Simulation summary

crystal & symmetry & case & theory & remark & result \\
\hline
Ru$_4$W$_{11}$ & P4$_2$/mnm & - & r2SCAN & - & mean formation energy of a set of vacancies 2.58 eV \\
Ga$_7$YGd$_{24}$O$_{48}$ & Cm & - & r2SCAN & - & modulus of elasticity in shear 59 GPa; E 155 GPa \\
Cs16Ag7Nd8CuBr48 & Fm-3m & - & HSEsol & 4f levels left out & computed band gap 4.02 eV \\
SnHf$_3$Sr$_4$O$_{12}$ & P-1 & neutral Hf vacancy defect (v$_\text{Hf}$) & r2SCAN & - & ΔM$_{tot}$ per vacancy 0.00 Bohr magnetons \\
In$_7$Te$_{10}$ & R32 & - & r2SCAN & - & bulk modulus 15 GPa \\
SnAu$_3$P$_7$ & P2$_1$/m & - & the study of doping limits (r2SCAN, against HSE06's band edges) & - & n-type pinning energy below the CBM -0.33 eV; p-type Fermi level limit above E$_v$ -0.68 eV; lesser of the p-type doping limit above E$_V$ and the n-type doping limit below E$_C$ -0.68 eV \\
Nb$_4$SrO$_6$ & P4/mmm & Mg in an interstitial position (Mg$_\text{i}$) & r2SCAN & - & binding energy for single-Mg insertion -0.95 eV; intercalation voltage for one added Mg atom -0.48 V; partial atomic volume of a single added Mg atom 10.8 Å^3; total magnetic moment of the cell with one extra Mg atom relative to the pristine cell 0.00 Bohr magnetons \\
AlMo$_2$C MAX phase & P6$_3$/mmc & - & PBEsol & - & modulus of elasticity in shear 130 GPa; E 322 GPa \\
Mn7Sb10O18Br8 & P-1 & - & r2SCAN+U+rVV10 & - & volumetric mass density 5.05 g/cc; energy relative to competing phases -34 meV per atom \\
Cd$_5$OS$_4$ & I-4 & - & r2SCAN+rVV10 & - & magnetic moment per atom 0.00 Bohr magnetons per atom \\
NbS$_3$-I & - & (0 0 1) face & r2SCAN+D4 & - & surface energy γ 0.14 J/m² \\
Chevrel-phase Mo$_6$TlS$_8$ & - & - & r2SCAN & the magnetic order is undecided & highest magnetic moment on any atom 0.10 Bohr magnetons; magnetisation μ$_{0M}$ 0.04 T; absolute spin polarisation at the Fermi level 18 %; ferromagnetic stabilization energy relative to the lowest competing magnetic order 1 meV per magnetic atom \\